{"compound": "monoclinic HfO2", "space_group": "P21/c", "system": "S on O's site next to Sn on Hf's site, charge 0, on the O site with 3 Hf at 2.04 to 2.14 Å", "method": "r2SCAN meta-GGA", "remark": "such values missed their lab check, which had only other elements; the frozen core may make Hf's shifts 10 to 20% too large", "initial-state Hf 4f binding-energy shift from the perfect crystal (one atom 3.1 Å from the defect's centre) [eV]": -0.07, "initial-state Hf 4f binding-energy shift from the perfect crystal (one atom 3.2 Å from the defect's centre) [eV]": 0.00, "initial-state Hf 4f binding-energy shift from the perfect crystal (one atom 3.3 Å from the defect's centre) [eV]": 0.02}
{"compound": "cassiterite (tin(IV) oxide)", "system": "point defect Cd(Sn), charge 0, spin 1, about D2h symmetry, nucleus: Sn with 6 O at 2.05 to 2.07 Å, 2.05 Å from the atom with the most spin, mean of 8 alike", "method": "HSE06 hybrid DFT", "net spin on the atom (in its Voronoi cell) [electrons]": -0.002, "net s spin on the atom (in its PAW sphere) [electrons]": -0.004, "net p spin on the atom (in its PAW sphere) [electrons]": -0.002, "net d spin on the atom (in its PAW sphere) [electrons]": 0.004, "net f spin on the atom (in its PAW sphere) [electrons]": 0.001}
{"compound": "AlIr", "space_group": "#221", "system": "vacancy-mediated migration of Au, substituting for Al, as a complex with a vacant Al site", "method": "PBEsol on r²SCAN geometries", "remark": "not checked against measurements; may not be converged with the cell's size", "solute-vacancy binding energy (positive if they attract) [eV]": -0.20}
{"compound": "bare, unpassivated (111) Cu₂O", "system": "F atom (bonded to C; one of 6 alike) of intact adsorbed hexafluoroacetylacetone (enol), adsorbed at a surface density of 0.81 × 10¹⁴ per cm²", "method": "HSE06 ΔSCF on r²SCAN+rVV10 geometries", "remark": "its lab check passed, but had no case like this; another termination may be more stable; the surface is metastable, as it has a lower form; includes a rearrangement of the slab; at best metastable, as a reacted form is lower; less sure, as electrons probably drifted into a level that the hole pulls down", "core-level F 1s binding energy (from the vacuum level of the adsorbate-free surface, calibrated to one measured line) [eV]": 692.53}
{"compound": "In-Ga-Zn oxide (amorphous, 1:1:2 metal atomic ratio)", "system": "Zn atom (bonded to 4 O at 1.91 to 2.01 Å), non-defective cell, melt-quench realization 8", "method": "r²SCAN with semicore states", "remark": "such values missed their lab check; a learned potential made the glass", "quadrupole coupling C_Q of ⁶⁷Zn [MHz]": 45.1}
{"compound": "nickel monosilicide", "space_group": "#62", "system": "point defect Sc(Si), rich limits from the elemental reference phases or the onset of spontaneous vacancy formation, neglecting secondary compound phases", "method": "PBEsol on r²SCAN geometries", "remark": "not checked against measurements", "solution energy (Ni-rich, Sc from bulk Sc) [eV]": -0.82, "solution energy (Si-rich, Sc from bulk Sc) [eV]": 0.36}
{"compound": "alpha-aluminum(III) oxide", "system": "Zn(Al)–C(Al) complex, charge +1, C1 symmetry, atom: the defect's C, with 3 O as neighbours", "method": "r2SCAN meta-GGA", "single-atom (Einstein) wavenumber (stiffest axis, with all other atoms held) [cm-1]": 1265, "single-atom (Einstein) wavenumber (middle axis, with all other atoms held) [cm-1]": 1208, "single-atom (Einstein) wavenumber (softest axis, with all other atoms held) [cm-1]": 724}
{"compound": "missing N atom near the interface of an Al₂O₃ film on Al₀.₂₅Ga₀.₇₅N(0001)", "system": "d = 6.1 Å from interface 2 into Al₀.₂₅Ga₀.₇₅N, (000-1) N-face of Al₀.₂₅Ga₀.₇₅N abutting Al₂O₃, NN: 4 Ga", "method": "HSE06 hybrid DFT", "remark": "one site in one model; a metastable level; not converged with the cell's size; this method missed its lab check", "vertical level above valence band of Al0.25Ga0.75N (charge +3 to +2) [eV]": 1.98, "relaxation energy after the vertical transition (charge +3 to +2) [eV]": 0.99, "vertical level above valence band of Al0.25Ga0.75N (charge +2 to +3) [eV]": 0.06, "relaxation energy after the vertical transition (charge +2 to +3) [eV]": 0.93, "mass-weighted displacement ΔQ between the charge states (+3/+2) [amu^½ Å]": 3.8}
{"compound": "In-Ga-Zn oxide (amorphous, 1:3:6 metal atomic ratio)", "system": "Ga atom (bonded to 4 O; 3.35 Å from the defect) at an O vacancy (charge 0; the missing O was bonded to 2 Ga and 1 Zn; nearest metals Ga at 1.5 Å, Ga at 1.6 Å, Zn at 2.4 Å, Ga at 3.3 Å and Zn at 3.5 Å)", "method": "LAK on r²SCAN geometries", "remark": "such values missed their lab check; a learned potential made the glass", "quadrupole coupling C_Q of ⁷¹Ga [MHz]": 11.2}
{"compound": "CF3C(O)O adsorbed on Ir(111) precovered with 5.8 O per nm²", "system": "1.03 nm² cell", "method": "optB88-vdW//rev-vdW-DF2", "remark": "the same calculation in rev-vdW-DF2 missed its lab check on clean surfaces", "formation energy (against H2O(g), CH4(g), HF(g) and H2(g)) [eV]": 3.61, "change in adsorption energy from the clean surface (positive if weaker) [eV]": 0.05}
{"compound": "germanium", "space_group": "#227", "system": "ordered alloy formed by replacing 1 out of every 16 Ge atoms with P, neutral Ge₁₅P supercell, space group F-43m, (111)[11-2] shear, all other stress components relaxed", "method": "r2SCAN meta-GGA", "remark": "not checked against measurements; earlier instabilities weren't tested", "ideal shear strength (first peak of the true stress) [GPa]": 5.66, "engineering shear strain at the peak stress [%]": 38.5, "change in the ideal shear strength from the pure host's [%]": -8.6}
{"compound": "the reaction Al(C2H5)(Cp)* → Al(Cp)* + C2H5* on Al/Ru-terminated RuAl(110)", "method": "rev-vdW-DF2", "remark": "this method missed its lab check; an adsorbate's ring lies on the surface, and has nearly left its metal", "activation barrier from the adsorbed reactant [eV]": 0.49}
{"compound": "niobium disilicide", "space_group": "#180", "system": "point defect Beᵢ", "method": "RPBE on r²SCAN geometries", "remark": "not checked against measurements", "solution energy (against bulk Be) [eV]": 1.29}
{"compound": "anatase titanium(IV) oxide", "space_group": "#141", "system": "point defect Sn(Ti), M_tot = 1 μ_B at q = +1, M_tot = 0 μ_B at q = 0", "method": "HSE06 hybrid DFT", "remark": "such barriers missed their lab check, and real ones can be far lower", "classical capture barrier from the configuration-coordinate curves (electron capture at charge +1) [eV]": 0.62}
{"compound": "SiC", "space_group": "P63mc", "system": "cleavage through a sheet of interstitial H in the (0001) plane, 4H polytype, 6.1 H per nm² or 1 per 2 primitive cells of the plane, neutral cell, cut between atomic planes 1.89 Å apart, with Si outermost on one side and C on the other", "method": "r2SCAN meta-GGA", "remark": "may depend on the slab's thickness", "largest atomic magnetic moment (rigidly separated, far apart) [μB]": 0.42}
{"compound": "first intermediate in the aqueous cleavage of the Si-O bond of Si(CF3)(OH)2-OSiH3 (a cluster model of a low-k film or a silane's monolayer) by HF2⁻", "system": "3 further explicit waters, etchant at 1 mol/L, associative path; at this point: adduct", "method": "B3LYP-D4/C-PCM", "Si-O distance (bond to the leaving group) [Å]": 1.662, "Si-F distance (new bond) [Å]": 1.750, "angle between the new bond and the bond to the leaving group [degrees]": 91}
{"compound": "a-Al₂O₃-coated a-In₃GaZn₂O₈", "system": "O atom (bonded to 3 Al at 1.77 to 1.94 Å; 2.4 Å from the defect's centre; 4.5 Å into the amorphous Al2O3 from the interface) at an O vacancy (charge +2; 3.3 Å into the amorphous Al2O3 from the interface) in a stack", "method": "PBEsol ΔSCF on HSE06 geometries", "remark": "atoms' shifts narrowly missed their lab check; one small model of the interface; includes a wider rearrangement of the stack", "core-level O 1s binding-energy shift (relative to the mean line inside the amorphous Al2O3 without the defect) [eV]": 0.87, "initial-state part of the O 1s shift (relative to the mean line inside the amorphous Al2O3 without the defect) [eV]": 0.96, "final-state (screening) part of the O 1s shift (relative to the mean line inside the amorphous Al2O3 without the defect) [eV]": -0.09}
{"compound": "bare W(110) slab", "system": "surface W atom (bonded to 10 W, and to 2 Cl of the adsorbate; 0.1 Å above the adsorbate-free surface's top heavy atom) beside reacted PCl3 (split into P (on W) and 3 × Cl (on W)), adsorbed at a surface density of 0.88 × 10¹⁴ per cm²", "method": "r²SCAN ΔSCF on r²SCAN+rVV10 geometries", "remark": "its lab check passed, but had no case like this; other products may be lower", "core-level W 4f7/2 binding energy (from the Fermi level, calibrated to one measured line) [eV]": 31.40, "core-level W 4f7/2 binding-energy shift (relative to the substrate's own line) [eV]": 0.00, "initial-state part of the W 4f7/2 shift (relative to the substrate's own line) [eV]": 0.24, "final-state (screening) part of the W 4f7/2 shift (relative to the substrate's own line) [eV]": -0.24}
{"compound": "Ge_Ti-doped TiO₂ anatase (I41/amd) at 1.56% Ti-site occupancy (4.6×10^20 cm^-3)", "system": "periodic charge-neutral doping, pristine r2SCAN lattice constants, SOC not included", "method": "LAK on r²SCAN geometries", "remark": "the same calculation in HSE06 missed its lab check", "calculated change in the band gap on doping (between the host-like band edges) [eV]": 0.019}
{"compound": "hafnon (hafnium(IV) silicate)", "system": "V(O)–Ti(Hf) complex, charge -2, spin 1, about Cs symmetry, nucleus: O with 1 Si at 1.61 Å, 1 Hf at 2.06 Å and 1 Ti at 2.27 Å, 2.27 Å from the atom with the most spin, mean of 2 alike", "method": "r²SCAN on HSE06 geometries", "quadrupole coupling eQVzz/h of ¹⁷O [MHz]": -3.07, "net spin on the atom (in its Voronoi cell) [electrons]": 0.028}
{"compound": "H₂* → 2 H* on Cl-precovered Ru(0001) (6.9 Cl/nm²)", "system": "lateral cell area: 1.02 nm²", "method": "RPBE//rev-vdW-DF2", "remark": "any barrier to entering the layer is left out", "energy of the transition state relative to the gas-phase reactant [eV]": 0.45}
{"compound": "low-density a-InGaZnO₄ (ρ = 5.53 g/cm³)", "system": "O vacancy holding one H (charge 0; with one electron trapped on metals)", "method": "HSE06 on r²SCAN geometries", "remark": "not checked against measurements; a learned potential made the glass; such forms are almost never the stable ones; most sites may ionize in a larger cell; some sites aren't minima in HSE06", "standard deviation of the whole ESR pattern from In, Ga and H hyperfine splittings (mean over 26 sites) [mT]": 443.3, "standard deviation of the whole ESR pattern from In, Ga and H hyperfine splittings (lowest of 26 sites) [mT]": 58.0, "standard deviation of the whole ESR pattern from In, Ga and H hyperfine splittings (highest of 26 sites) [mT]": 916.3, "scatter (1σ) of the standard deviation of the whole ESR pattern from In, Ga and H hyperfine splittings (over 26 sites) [mT]": 230.4}
{"compound": "crystalline ZnTe (F-43m) containing 6.25 Li_Zn impurities per hundred Zn sites (1.1×10²¹ cm⁻³)", "system": "neutral dopants in a periodic supercell, lattice constants fixed at the undoped r2SCAN+rVV10 values, without SOC", "method": "TASK on r²SCAN geometries", "remark": "not checked against measurements", "dopant scattering potential for holes (rms matrix element times cell volume, between states 0.73 Å⁻¹ apart and 0.23 eV from the band edge) [eV Å³]": 37}
{"compound": "the aqueous cleavage of the Ti-N bond of Ti(OH)3-NHTi(OH)3 (a cluster model of the oxidised surface of a nitride of Ti) by NH2OH (by its O)", "system": "3 further explicit waters, etchant at 1 mol/L, a path on which the metal first binds the new group", "method": "r²SCAN-D4/SMD//B3LYP-D4", "remark": "this method missed its lab check; the change with temperature is unreliable; rough, as its top isn't a saddle; the metal has fewer neighbors than in many solids, so may react far more easily than its film; the metal may hold too few waters; ωB97M-V's barriers on metals are below measured ones; forms with a further bridge, which can be much lower, were left out", "log10 of the Eyring rate per bond in s⁻¹ (80 °C, 1 mol/L of etchant)": 10.6}
{"compound": "the gas-phase abstraction Cu(dmap)2 + H → Cu(CH3N(CH3)CH2CH(CH2)O)(dmap) + H2", "system": "dmap: 1-dimethylamino-2-propoxide", "method": "PW6B95-D3(BJ) on a saddle from the learned potential OrbMol-v2", "remark": "not checked against measurements; DFT didn't confirm this saddle", "transition-state electronic energy relative to the separated reactants (singlet path) [kJ/mol]": 152.3}
{"compound": "initially bare NbN(100), after replacing 7.7 N per nm² by 3 F each", "system": "removal of one surface atom as Nb(g), A = 0.78 nm² per surface cell", "method": "rev-vdW-DF2//r²SCAN+rVV10", "remark": "not checked against measurements; a rebuilt layer, which a real surface needn't reach; an upper bound; its electronic state is in doubt; r2SCAN+rVV10's magnetism here may be an artefact; the slab may be too thin", "removal energy (at the easiest site found, with any ligands taken from the surface) [eV]": 9.93}
{"compound": "wurtzite gallium mononitride", "space_group": "#186", "system": "Sc(Ga)–As(N) complex, charge +2, spin 1, about Cs symmetry, nucleus: N with 4 Ga at 1.91 to 1.97 Å, 3.24 Å from the atom with the most spin, mean of 2 alike", "method": "HSE06 hybrid DFT", "isotropic ¹⁴N hyperfine coupling a [MHz]": 3.36, "axial ¹⁴N hyperfine coupling b (A∥ = a + 2b) [MHz]": 2.52, "quadrupole coupling eQVzz/h of ¹⁴N [MHz]": -0.47, "field-gradient asymmetry η": 0.85, "net spin on the atom (in its Voronoi cell) [electrons]": 0.095, "net s spin on the atom (in its PAW sphere) [electrons]": 0.004}
{"compound": "antipolar orthorhombic (Pbca) Hf0.25Zr0.75O2 with Mg on 3.12% of the cation sites and compensating vacancies on 1.56% of the O sites", "system": "stress-free, one quasi-random Zr24Hf7MgO63 cell", "method": "HSE06 on r²SCAN+rVV10 geometries", "remark": "not checked against measurements", "calculated band gap (counting any defect levels) [eV]": 5.25}
{"compound": "diffusion of the pair of substitutional P and a vacancy on Rh sites in bulk CsCl-type RhAl", "method": "RPBE", "remark": "not checked against measurements", "migration barrier [eV]": 3.10}
{"compound": "a-GaZnO (Ga:Zn = 1:1)", "system": "Ga atom (bonded to 4 O; 1.99 Å from the defect) at an O vacancy (charge +2; the missing O was bonded to 2 Ga and 1 Zn; nearest metals Ga at 2.0 Å, Ga at 2.1 Å, Zn at 2.1 Å, Ga at 2.2 Å and Ga at 3.2 Å)", "method": "r2SCAN meta-GGA", "remark": "such values missed their lab check; a learned potential made the glass; includes a lasting rearrangement of the glass", "quadrupole coupling C_Q of ⁷¹Ga [MHz]": 40.0, "field-gradient asymmetry η": 0.67}
{"compound": "NbAl3", "space_group": "I4/mmm", "system": "Zn migration by the vacancy mechanism, on Al's site, paired with a vacancy of Al, rich limits set by the pure elements or spontaneous vacancies, ignoring other compounds", "method": "PBEsol on r²SCAN geometries", "remark": "the same calculation in r2SCAN missed its lab check; diffusion in real samples may be far faster", "activation energy of diffusion with equilibrium vacancies (Nb-rich) [eV]": 2.88, "activation energy of diffusion with equilibrium vacancies (Al-rich) [eV]": 3.44}
{"compound": "Li atom occupying an Nb site in amorphous NbN", "system": "site-averaged", "method": "RPBE on r²SCAN geometries", "remark": "not checked against measurements; a learned potential made the glass; some hops end in hardly any well; only 2 sites gave a value; sites were chosen for an easy hop of the host's atom", "barrier to hop into a neighbouring Nb vacancy [eV]": 0.39, "activation energy of the vacancy hop relative to Nb's own (barrier difference less binding) [eV]": -1.81}